First-principles data

PBEsol+DMFT at 600 K with a fixed double counting gives As$_2$FeV (Pmn2$_1$) (double counting: fixed, kelvin: 600) a minimum of the magnetic-ion character at the VBM and at the CBM (DMFT, 0 if gapless or if the gap is set by a wide band) of 0.0 %.
PBEsol+DMFT at 600 K with a fixed double counting gives RhV (Cmmm) (double counting: fixed, kelvin: 600) a minimum of the magnetic-ion character at the VBM and at the CBM (DMFT, 0 if gapless or if the gap is set by a wide band) of 0.0 %.